1. TiMo [Cmme]: DFT-LDA cell length a 3.089 Å, unit cell dimension b 4.541 Å, c 8.764 Å, calculated density 7.771 g cm⁻³, mean NN distance 2.623 Å, minimum distance from Mo to any other atom 2.623 Å